Calculated properties

At the HSE level, AcLaLi4Cs2As4 in C2/m, No. 12 shows a computed band gap E_g of 1.53 eV.

At the M05-2X level, ordered NaBr0.25Cl0.75 in Amm2, No. 38 shows a computed band gap E_g of 8.10 eV.

According to PBEsol+DMFT, TiZr4WN6 in P4mm, No. 99 has a computed band gap E_g of 0.00 eV.

According to GW (G0W0 from r2SCAN), CoMg2Sr3O6 in C2, No. 5 has a computed band gap E_g of 2.36 eV.

At the GGA-PBEsol level, Ga3P2As in Imm2 (on the lattice of Al3P2As) shows a computed band gap E_g of 1.17 eV.

According to DD-r2SCANH, Hf3ZrO8 in P-43m has a computed band gap E_g of 6.52 eV.

According to DSH, AlIn3P2As2 in Cm, No. 8 has a computed band gap E_g of 1.43 eV.

According to PBEsol+DMFT, HfVTi2S8 in P3m1 has a computed band gap E_g of 0.00 eV.

According to HSE, Nb6Mo5W in Imm2 has a computed band gap E_g of 0.00 eV.

At the revPBE0 level, Ag2CaS4 in I4_1/a, No. 88 shows a computed band gap E_g of 0.96 eV.

At the HSE level, TiZrHf2O8 in I-42m, No. 121 shows a computed band gap E_g of 5.19 eV.

At the revTPSS level, AlHf2 in I4/mmm, No. 139 shows a computed band gap E_g of 0.00 eV.

At the HSE level, Sc2B3N5 in I-4m2, No. 119 (at 2 GPa) shows a computed band gap E_g of 1.21 eV.

At the PBEsol+DMFT level, RhNaBr6 in R-3, No. 148 shows a computed band gap E_g of 0.00 eV.

According to HSE, Sr2AgSi in Amm2 has a computed band gap E_g of 0.00 eV.

At the HSE level, HfMg2O4 in C2/m, No. 12 shows a computed band gap E_g of 5.52 eV.